Computed values

- 3C-SiC [F-43m], Y on C's site, charge +3, Y relaxed off the site, no free-carrier scattering, 1e20 defects/cm³: PBEsol (partly with r2SCAN force constants) + T-matrix and Boltzmann transport (remark: the same calculation in r2SCAN missed its lab check on dopants that give free carriers; may not be converged in the phonon mesh; from a small supercell, whose images affect the defect strongly) κL (300 K, defect mass perturbation only) 201 W/m·K